First-principles data

We ran r²SCAN+U on 2H-MnBaO₃ (#194) and found that its mass density is 5.83 g/cm³ and its E_compound − E_competing phases is -26 meV/atom. Measurements on MnBaO3 (β, hexagonal, P63/mmc) find a density of 6.11 g/cm³ (X-ray density).
We ran r2SCAN on monoclinic Cr₇C₅ (#12) and found that its total magnetic moment per atom is 0.0 Bohr magnetons per atom.
When triclinic Mo₆YLiS₈ (#2) is calculated with r²SCAN+rVV10, the enthalpy of formation is -1.1 eV/atom.
When a (010)-oriented orthorhombic BeZn₃O₄ surface (#31) is calculated with r2SCAN, the surface energy per unit area is 1.1 J/m2.